| Formula | Symmetry | Theory | Result |
|---|---|---|---|
| NaPtCd2 | Fm-3m | DFT (r2SCAN) | states at Fermi level with spin-orbit coupling 0.34 per eV per atom |
| VPt4Zn3 | P4/mmm | DFT (r2SCAN) | states at Fermi level with spin-orbit coupling 0.36 per eV per atom; cohesive energy with spin-orbit coupling 4.31 eV/atom |
| HfTiNb2 | F-43m | DFT (r2SCAN) | states at Fermi level with spin-orbit coupling 1.20 per eV per atom; cohesive energy with spin-orbit coupling 5.78 eV/atom |
| Tl6Se2IBr2 | C2/m | r2SCAN+rVV10 | states at Fermi level with spin-orbit coupling 0.42 per eV per atom |
| LiPa2O5 | C2/c | DFT (r2SCAN) | states at Fermi level with spin-orbit coupling 0.50 per eV per atom |
| Li2PdSb | F-43m | DFT (r2SCAN) | states at Fermi level with spin-orbit coupling 0.31 per eV per atom |
| YAu4Zn2Al | R-3m | DFT (r2SCAN) | states at Fermi level with spin-orbit coupling 0.32 per eV per atom |
| Na2InNpSe4 | P2/m | r2SCAN+rVV10 | states at Fermi level with spin-orbit coupling 0.15 per eV per atom |
| Na3Mn4Te6 | C2/m | r2SCAN+rVV10 | states at Fermi level with spin-orbit coupling 0.31 per eV per atom |
| Pd2Pt6Sn | P4_2/mnm | DFT (r2SCAN) | states at Fermi level with spin-orbit coupling 0.87 per eV per atom |
| Hf3Zr2NbN6 | C2/m | DFT (r2SCAN) | states at Fermi level with spin-orbit coupling 0.28 per eV per atom; cohesive energy with spin-orbit coupling 7.15 eV/atom |
| Pt3Ge2 | Pnma | DFT (r2SCAN) | states at Fermi level with spin-orbit coupling 0.32 per eV per atom |